r2SCAN gives TaCu₃S₃Te (space group #160) (uniaxial [1-100] strain of +2%) an atomic volume of 22.3 Å^3/atom.
PET-OMAD-S+D3(BJ) (machine-learned potential) gives C₅H₈Te₃ (space group #15) an atomic volume of 13.2 Å^3/atom.
HSE06 gives Mg2Fe3Ga (space group R-3m) (remark: doubtful: it includes the strain energy of another functional's geometry) a ΔE_f of 0.06 eV per atom.
PET-OMat-S (machine-learned potential) predicts that Zn₄Sn₄Se₇Te (space group #156) has an atomic volume of 31.0 Å^3/atom.